First-principles data

| compound | symmetry | method | result |
|---|---|---|---|
| Li2MgPd3In2 | Pm | r²SCAN+rVV10 | mean atomic volume 16.1 Å³/atom |
| γ-MgH<sub>2</sub> | - | r²SCANh | calculated bandgap 4.92 eV |
| MnCr<sub>2</sub>O<sub>6</sub> | C2/m | r2SCAN | magnetization M 0.00 Bohr magnetons per atom |
| CsRb<sub>3</sub>NaI<sub>3</sub> | Pm-3m | r²SCAN+rVV10 | density 3.00 g/cc; atomisation energy per atom 2.29 eV per atom |